| Formula | Case | Functional | Remark | Mean metal–anion–metal bridging angle between octahedra [°] |
|---|---|---|---|---|
| perovskite CaTiO3 with 1 La and 1 K for Ca per 8 formula units | lowest arrangement found, stress-free, space group R3, pseudocubic axes a ≤ b ≤ c | DFT-LDA | not checked against measurements; the perovskite cell's tilts and polarity may come from its cation order | 156.2 |
| RP-structured Ba5Hf4O13 | stress-free, space group Ccce, the ideal Ruddlesden-Popper cell's axes a ≤ b | DFT-LDA | not checked against measurements; its symmetry isn't settled | 177.3 |